{"formula": "Al5Nb3O12", "sg": "P-3c1, trigonal", "xc": "r2SCAN meta-GGA", "cell volume per atom [A^3/atom]": 9.9}
{"formula": "InSiSe3", "sg": "C2/m, monoclinic", "xc": "HSE06 hybrid DFT", "calculated smallest valence-to-conduction band separation at the same k-point [eV]": 2.73}
{"formula": "Be2SnSiP4", "sg": "I-4, tetragonal", "xc": "r2SCAN meta-GGA", "G [GPa]": 63, "Young's modulus of elasticity [GPa]": 154}
{"formula": "LiNiAsO4", "sg": "Imma, orthorhombic", "xc": "a learned potential, at 300 K with vibrations, on a structure that the potential relaxed and DFT didn't", "MLIP atomic volume at 300 K with phonon contributions [A^3/atom]": 9.62}
{"formula": "Pt5Al2O4 (10-14) surface", "sg": "R3m, rhombohedral", "xc": "r2SCAN meta-GGA", "γ_surf [J m-2]": 1.73}
{"formula": "IrIn3", "sg": "P42/mnm, tetragonal", "xc": "r2SCAN+rVV10", "bulk modulus B [GPa]": 102}
{"formula": "Sc3Se4", "sg": "Cmmm, orthorhombic", "xc": "r2SCAN meta-GGA", "lowest plasma energy ħω_p over all polarisations [eV]": 3.12, "middle principal plasma frequency normalised by the highest": 0.97, "solar-weighted absorptance of a planar surface [%]": 69, "visible light transmission (VLT) at 10 nm film thickness [%]": 66, "plasmonic quality factor −ε_1/ε_2 at 633 nm": 0.00, "reflectance R at λ = 633 nm [%]": 21}
{"formula": "KNaAl2Bi2Sb6", "sg": "Pmn21", "case": "temperature: 300", "xc": "Boltzmann equation in r2SCAN+rVV10", "mean κ_lat at T = 300 K obtained by solving the phonon Boltzmann equation with r2SCAN force constants [W m⁻¹ K⁻¹]": 0.89, "smallest principal value of the lattice thermal conductivity tensor at 300 K from the Boltzmann transport equation with r²SCAN [W m⁻¹ K⁻¹]": 0.46, "κ_L anisotropy (max/min) at 300 K from the r²SCAN phonon BTE": 3.74, "mean relative spectral width of the phonon modes at 300 K from Boltzmann transport theory at the r²SCAN level [%]": 2.69, "fractional contribution of intermode tunnelling to κ_ph at T = 300 K from the phonon Boltzmann equation in r2SCAN [%]": 9.46}
{"formula": "Se3S", "sg": "P3121", "case": "carriers: holes, per-atom: 0.1", "xc": "r2SCAN meta-GGA", "superconducting T_c at 0.1 holes/atom (r2SCAN) [K]": 7.5, "anisotropic T_c at a doping of 0.1 holes per atom (r2SCAN) [K]": 7.6, "r2SCAN λ_ep at a hole doping of 0.1 h⁺/atom": 1.45, "logarithmic average frequency of the Eliashberg function α²F(ω) from r2SCAN with 0.1 doped holes per atom [meV]": 5.5}
{"formula": "MoO3", "sg": "R3c", "xc": "r2SCAN+U, at 0 K, by one route", "P_sp [μC cm⁻²]": 99.0}
{"formula": "orthorhombic-II hafnia", "xc": "HSE06 hybrid DFT", "κ_ph(300 K) along a from HSE06 Boltzmann transport calculations [W m⁻¹ K⁻¹]": 7.26, "b-axis lattice thermal conductivity at 300 K (HSE06, phonon BTE) [W m⁻¹ K⁻¹]": 8.17, "lattice part of the thermal conductivity parallel to c at 300 K (Boltzmann transport theory, HSE06 hybrid DFT) [W m⁻¹ K⁻¹]": 5.70, "HSE06 BTE mean free path Λ_50 at 50% thermal conductivity accumulation at 300 K [nm]": 9.6, "average isotopically pure lattice thermal conductivity at 300 K (BTE, HSE06) [W m⁻¹ K⁻¹]": 7.07, "relative weight of the four-phonon channel in the scattering of phonons that carry heat, from HSE06-based Boltzmann transport at 300 K [%]": 10.1, "experiment": "HfO2 (phase not stated): thermal conductivity = 1.73 W/(m K) (ceramic), thermal conductivity = 1.14 W/(m K) (298 to 698 K)"}
{"formula": "LaNi2P2", "sg": "I4/mmm", "case": "(001) surface, no spin", "xc": "r2SCAN meta-GGA", "γ_surf [J m-2]": 1.21}
{"formula": "nickel chlorate", "sg": "P21, monoclinic", "case": "temperature: 300", "xc": "Boltzmann equation in the hybrid HSE06", "remark": "without scattering by spins", "κ_l,avg (HSE06, T = 300 K) [W m⁻¹ K⁻¹]": 0.84, "smallest principal value of the HSE06 BTE lattice thermal conductivity tensor at 300 K [W m⁻¹ K⁻¹]": 0.46, "anisotropy factor κ_lat(max)/κ_lat(min) at T = 300 K from the BTE with the HSE06 hybrid functional": 2.43}
{"formula": "La2BiTh2O3NTe", "sg": "Pm", "case": "temperature: 300", "xc": "Boltzmann equation in r2SCAN", "mean κ_lat at T = 300 K obtained by solving the phonon Boltzmann equation with r2SCAN force constants [W m⁻¹ K⁻¹]": 5.33, "lattice thermal conductivity along the least conductive direction at 300 K (r2SCAN) [W m⁻¹ K⁻¹]": 1.91, "κ_ph anisotropy (most conductive over least conductive direction) at T = 300 K in r2SCAN": 4.2, "mean fractional phonon linewidth ⟨Γ/ω⟩ at T = 300 K from r²SCAN [%]": 1.4, "fractional contribution of intermode tunnelling to κ_ph at T = 300 K from the phonon Boltzmann equation in r2SCAN [%]": 6.00}
{"formula": "YNi2CuZn2", "sg": "Cmmm, orthorhombic", "xc": "DFT (PBEsol)", "cell volume per atom [A^3/atom]": 14.4}
{"formula": "Ta2Zn3Al14Ge", "sg": "I4/mmm", "xc": "r2SCAN meta-GGA", "magnetic moment per atom [Bohr magnetons per atom]": 0.00}
{"formula": "MnFeSi2", "sg": "P21", "xc": "r2SCAN meta-GGA", "energy relative to competing phases [meV per atom]": 33, "E_coh per atom [eV atom⁻¹]": 4.61, "total density of states (TDOS) at E_F [per eV per atom]": 0.46}
{"formula": "SrCaPt2Cd", "sg": "Pnma, orthorhombic", "xc": "r2SCAN meta-GGA", "E_f [eV atom⁻¹]": -0.76}
{"formula": "TiW3O8", "sg": "P63mc, hexagonal", "case": "temperature: 300, grain: 50", "xc": "Boltzmann equation in PET-MAD, on a structure that the potential relaxed and DFT didn't", "average phonon thermal conductivity at 300 K from Boltzmann transport with an ML potential [W m⁻¹ K⁻¹]": 12.10, "largest principal value of the lattice thermal conductivity tensor at 300 K (machine learning interatomic potential, phonon BTE) [W m⁻¹ K⁻¹]": 13.74, "lowest directional lattice thermal conductivity at 300 K from the Boltzmann transport equation with a machine-learning interatomic potential [W m⁻¹ K⁻¹]": 8.82, "κ_L,max/κ_L,min at 300 K (MLIP, BTE)": 1.56, "mean lattice contribution to the thermal conductivity at 300 K with all elements monoisotopic (Boltzmann equation, machine-learnt potential) [W m⁻¹ K⁻¹]": 12.27, "mean ratio of phonon linewidth to phonon frequency at 300 K from the Boltzmann equation with MLIP force constants [%]": 1.02}
{"formula": "silver diphosphide", "sg": "P21/c, monoclinic", "case": "temperature: 600, bands: hse06, carriers: holes, doping: 19", "xc": "strained cells' levels (r2SCAN, without spin-orbit coupling)", "valence-band deformation potential [eV]": 2.0}
{"formula": "ZnBe3Se4", "sg": "P63mc, hexagonal", "case": "carriers: holes", "xc": "PBEsol, with HSE06's band energies", "acoustic-phonon contribution to the hole resistivity, to the nearest 5% [%]": 5, "m*_DOS,h (HSE06 bands) [m₀]": 0.56}
{"formula": "HgGa4P4Se", "sg": "R3m", "case": "(11-20) surface", "xc": "r2SCAN meta-GGA", "IP [eV]": 5.51}
{"formula": "V2MoSi (001) surface", "sg": "P42/mmc, tetragonal", "xc": "r2SCAN meta-GGA", "γ_surf [J m-2]": 2.78}
{"formula": "Si3H4", "sg": "P21, monoclinic", "case": "non-spin-polarized", "xc": "r2SCAN meta-GGA", "cell volume per atom [A^3/atom]": 15.8}
{"formula": "alpha-PbO2-type GeO2", "sg": "Pbcn", "case": "carriers: electrons", "xc": "full matrix elements in PBEsol, on HSE06's bands", "μ_e from full e–ph matrix elements [cm2/V·s]": 540}
{"formula": "Ca2Pd6C", "sg": "Fm-3m, cubic", "xc": "r2SCAN meta-GGA", "magnetic moment per atom [Bohr magnetons per atom]": 0.00}
{"formula": "Y2Au6Cd", "sg": "Immm, orthorhombic", "xc": "r2SCAN, from the Fermi surface", "direction-averaged plasma frequency [eV]": 4.67}
{"formula": "AgCuMgGeTe4", "sg": "I-4, tetragonal", "case": "temperature: 300", "xc": "r2SCAN meta-GGA", "r2SCAN BTE lattice thermal conductivity along c at 300 K [W m⁻¹ K⁻¹]": 2.29}
{"formula": "La6Ni6P17", "sg": "I-43m, cubic", "xc": "r2SCAN meta-GGA", "bulk modulus B [GPa]": 106}
{"formula": "In2Ge3SiS2", "sg": "P3m1", "xc": "r2SCAN+rVV10", "cell volume per atom [A^3/atom]": 24.3}
{"formula": "Cu2Ta4O11 (10-2) surface", "sg": "Cc, monoclinic", "xc": "r2SCAN+U", "γ_surf [J m-2]": 1.02}
{"formula": "Zr8N5", "sg": "P-4m2, tetragonal", "xc": "r2SCAN meta-GGA", "r2SCAN London penetration depth λ_L in the clean limit, including any SOC correction [nm]": 74, "clean-limit coherence length (r2SCAN, with any SOC correction) [nm]": 966, "r2SCAN λ⟨ω²⟩ with spin-orbit correction where applied [meV²]": 504, "α²F-weighted log-average phonon energy from r2SCAN, including any correction for SOC [meV]": 24.8}